Computed values

A defect pair of an O vacancy and a Ba-on-Hf substitution in monoclinic hafnium(IV) oxide (P21/c, monoclinic) (O site type: 3 × Hf at mean 2.08 Å, spin polarization 1 μB at q = +1 and 0 μB at q = 0) was studied in HSE06 (remark: one charge is never the lowest (negative U); the host also self-traps holes; from an extrapolated curve; such barriers missed their lab check, and real ones can be far lower), where its classical hole-capture energy barrier from the crossing of the configuration-coordinate curves, initial charge 0 equals 0.03 eV and its activation barrier for capture of a hole at charge 0, Marcus model equals 0.06 eV.
the conversion of adsorbed 1,5-cyclooctadiene into cyclo[CH2CH2CHCHCH2CHCHCH]* and H* on Rh(100) (cod: 1,5-cyclooctadiene) was studied in RPBE//rev-vdW-DF2, where its E_TS − E_IS, with the adsorbed reactant as initial state equals 0.23 eV and its E_TS − E(gas-phase reactant) equals -0.07 eV.
Within BEEF-vdW on rev-vdW-DF2 geometries, an ordered monolayer of the phosphonic acid C6H2F5O3P (R-PO(OH)2 → RPO3H* + ½ H2, R = pentafluorophenyl) on bare TiN(100) (3.2 molecules per nm², 2 per cell) (remark: not checked against measurements) is found to have an average reaction energy per adsorbate (uncoated surface and gas as reference, negative = favourable) of -3.09 eV and a work function of the surface without the monolayer of 3.15 eV.
Within G0W0@ωB97X-D3(BJ)//ωB97X-D3(BJ), gaseous Co(acac)(C4H6) (name: (acetylacetonato)(butadiene)cobalt) (remark: not checked against measurements; spin-contaminated) is found to have a negative of the energy of occupied level 1 relative to vacuum, counted from the highest, degenerate levels grouped of 7.2 eV, a negative of the energy of occupied level 2 relative to vacuum, counted from the highest, degenerate levels grouped of 7.7 eV, a negative of the energy of occupied level 3 relative to vacuum, counted from the highest, degenerate levels grouped of 7.9 eV, a negative of the energy of occupied level 4 relative to vacuum, counted from the highest, degenerate levels grouped of 8.3 eV, a negative of the energy of occupied level 5 relative to vacuum, counted from the highest, degenerate levels grouped of 8.5 eV and a negative of the energy of occupied level 6 relative to vacuum, counted from the highest, degenerate levels grouped of 8.8 eV.